First-principles data

| Crystal | Space group | System | Theory | net spin within the atom's Voronoi cell [electrons] | s-projected spin magnetization within the atom's PAW sphere [electrons] | p-orbital spin population in the atom's PAW sphere [electrons] | Integrated d spin density inside the atomic PAW sphere [electrons] |
|---|---|---|---|---|---|---|---|
| diamond cubic Si | Fd-3m | Au on Si's site next to Ga on Si's site, charge -1, spin 1/2, about Cs symmetry, nucleus: Si with 4 Si at 2.35 to 2.37 Å, 2.36 Å from the atom with the most spin, mean of 2 alike | HSE | 0.039 | 0.002 | 0.009 | 0.004 |